First-principles data

Formula, Symmetry, Case, Method, Remark, Result
Si2N2O, Cmc21, "B on Si's site next to P on Si's site, in its lowest form at each charge", DD-r²SCAN, the pair may not be bound; not checked against measurements, "ΔV_rel (q = -2, EF = EV) 0.7 Å3; V_rel (q = -2, EF = CBM) -19.6 Å3; gradient of formation energy against tensile biaxial strain, (001) plane, charge -2, p-type limit (EF at VBM) -56 meV/%; strain derivative of the defect formation energy under uniaxial tension along [100], charge state -2, Fermi level at the VBM -4 meV/%"
HfZrO4, Pc, "C on O's site next to Y on Hf's site, an ordered alloy, in its lowest form at each charge", r²SCAN, not checked against measurements, "ΔV_rel (q = -1, EF = EV) 10.9 Å3; V_rel (q = -1, EF = CBM) 8.9 Å3; gradient of formation energy against tensile biaxial strain, (001) plane, charge -1, p-type limit (EF at VBM) -89 meV/%; strain derivative of the defect formation energy under uniaxial tension along [100], charge state -1, Fermi level at the VBM -54 meV/%"
rhombohedral LAO, -, "defect pair of a substitutional Hf impurity at the Al site and a substitutional Sr impurity at the La site (Hf_{Al}–Sr_{La}), ground-state configuration in each charge state", DD-r²SCAN, "rough, as the host's stress is far from linear; not checked against measurements", "ΔV_rel (q = +1, EF = EV) 16.6 Å3; V_rel (q = +1, EF = CBM) 15.2 Å3"
NbSi₂ (niobium disilicide), P6₂22, "H hopping between interstitial positions, at the top of the highest barrier on the 3D diffusion pathway, 3 Si and 1 Nb neighboring H", r²SCAN, "rough, from a coarse k-mesh", trace of the relaxation volume tensor 2.7 Å3
bromellite (beryllium oxide), -, "interstitial Li atom (Liᵢ), at the global minimum of its migration energy profile", r²SCAN, not checked against measurements, "ΔV_rel (q = +1, EF = EV) 5.1 Å3; V_rel (q = +1, EF = CBM) 13.0 Å3"
ZrC (zirconium carbide), Fm3̄m, "interstitial F atom (Fᵢ), competing low-energy geometry, F_C plus the kicked-out C in an off-lattice position, F coordination: 6 Zr + 1 C, d(F–nearest ideal C site) = 0.21 Å", r²SCAN, "rough, from a coarse k-mesh", trace of the relaxation volume tensor 13.5 Å3
monoclinic zirconium dioxide, P2₁/c, "defect pair of a substitutional Nb impurity at the Zr site and a substitutional Y impurity at the Zr site (Nb_{Zr}–Y_{Zr}), ground-state configuration in each charge state", HSEsol, not checked against measurements, "ΔV_rel (q = +1, EF = EV) 0.8 Å3; V_rel (q = +1, EF = CBM) 1.8 Å3"
ZnO (zinc oxide), -, "defect pair of a substitutional Ag impurity at the Zn site and the Zn self-interstitial (Ag_{Zn}–Znᵢ), ground-state configuration in each charge state", HSE, not checked against measurements, "ΔV_rel (q = +1, EF = EV) 19.1 Å3; V_rel (q = +1, EF = CBM) 21.7 Å3; gradient of formation energy against tensile biaxial strain, (001) plane, charge +1, p-type limit (EF at VBM) -158 meV/%; lowest slope of formation energy vs. tensile strain among defect orientations, uniaxial stress along [100], charge +1, Fermi level at the valence band maximum -47 meV/%; strain coefficient of the formation energy (tension positive) for uniaxial loading along [100] with free lateral relaxation, most positive over orientations, charge +1, Fermi level at EV -41 meV/%"
4H-silicon carbide, P6₃mc, "defect pair of a substitutional B impurity at the C site and a substitutional Be impurity at the Si site (B_{C}–Be_{Si}), ground-state configuration in each charge state", DD-r²SCAN, the pair may not be bound; not checked against measurements, "ΔV_rel (q = -3, EF = EV) 5.1 Å3; V_rel (q = -3, EF = CBM) 3.7 Å3; gradient of formation energy against tensile biaxial strain, (001) plane, charge -3, p-type limit (EF at VBM) -42 meV/%; lowest slope of formation energy vs. tensile strain among defect orientations, uniaxial stress along [100], charge -3, Fermi level at the valence band maximum -19 meV/%; strain coefficient of the formation energy (tension positive) for uniaxial loading along [100] with free lateral relaxation, most positive over orientations, charge -3, Fermi level at EV -16 meV/%"
InP (indium phosphide), -, "interstitial Ta atom (Taᵢ), at the global minimum of its migration energy profile", r²SCAN, this method missed its lab check, "ΔV_rel (q = +4, EF = EV) 35.0 Å3; V_rel (q = +4, EF = CBM) 89.7 Å3"
alpha-aluminum oxide, -, "interstitial Fe atom (Feᵢ), ground-state configuration in each charge state", r²SCAN, the spin is unsure; not checked against measurements, "ΔV_rel (q = +2, EF = EV) 10.5 Å3; V_rel (q = +2, EF = CBM) 26.4 Å3; gradient of formation energy against tensile biaxial strain, (001) plane, charge +2, p-type limit (EF at VBM) 23 meV/%; strain derivative of the defect formation energy under uniaxial tension along [100], charge state +2, Fermi level at the VBM 8 meV/%"
β-gallium(III) oxide, C2/m, "defect pair of a substitutional Cl impurity at the O site and a substitutional Zn impurity at the Ga site (Cl_{O}–Zn_{Ga}), ground-state configuration in each charge state", HSEsol, not checked against measurements, "defect relaxation volume for q = 0 10.5 Å3; rate of change of formation energy with (001) in-plane biaxial tensile strain at charge 0 -148 meV/%; slope of defect formation energy vs. axial tensile strain, uniaxial stress in the [100] direction, q = 0 -20 meV/%"
Si (silicon), -, "defect pair of Ga at a substitutional site and Sn at a substitutional site (Ga_{Si}–Sn_{Si}), ground-state configuration in each charge state", r²SCAN, -, "defect relaxation volume for q = 0 14.4 Å3; rate of change of formation energy with (001) in-plane biaxial tensile strain at charge 0 -110 meV/%; dE_f/dε for uniaxial stress ∥ [110] (ε > 0 in tension, q = 0, min. over orientations) -79 meV/%; rate of change of the formation energy with uniaxial-stress tensile strain along [110], q = 0, highest value over orientations -24 meV/%"
β-silicon nitride, -, "defect pair of a substitutional Mg impurity at the Si site and an interstitial H atom (Mg_{Si}–Hᵢ), ground-state configuration in each charge state", HSE, the pair may not be bound; not checked against measurements, "ΔV_rel (q = -3, EF = EV) 14.4 Å3; V_rel (q = -3, EF = CBM) 7.8 Å3; gradient of formation energy against tensile biaxial strain, (001) plane, charge -3, p-type limit (EF at VBM) -368 meV/%; lowest slope of formation energy vs. tensile strain among defect orientations, uniaxial stress along [100], charge -3, Fermi level at the valence band maximum -155 meV/%; strain coefficient of the formation energy (tension positive) for uniaxial loading along [100] with free lateral relaxation, most positive over orientations, charge -3, Fermi level at EV -41 meV/%"
OsAl, Pm-3m, "interstitial Br, most stable site, Br next to 2 Al and 4 Os", r²SCAN, "rough, from a coarse k-mesh", trace of the relaxation volume tensor 27.5 Å3
Ge (germanium), -, "defect pair of Si at a substitutional site and an interstitial H atom (Si_{Ge}–Hᵢ), ground-state configuration in each charge state", DD-r²SCAN, -, "ΔV_rel (q = +1, EF = EV) 9.4 Å3; V_rel (q = +1, EF = CBM) 17.2 Å3; gradient of formation energy against tensile biaxial strain, (001) plane, charge +1, p-type limit (EF at VBM) -57 meV/%; lowest slope of formation energy vs. tensile strain among defect orientations, uniaxial stress along [110], charge +1, Fermi level at the valence band maximum -43 meV/%; strain coefficient of the formation energy (tension positive) for uniaxial loading along [110] with free lateral relaxation, most positive over orientations, charge +1, Fermi level at EV -12 meV/%"